DFT results

Ge5Si7 (P2), neutral Li interstitial, 48-atom cell, Ge-rich
functional: r²SCAN+SOC
remark: doubtful: it includes the strain energy of another functional's geometry
defect formation energy: 0.3 eV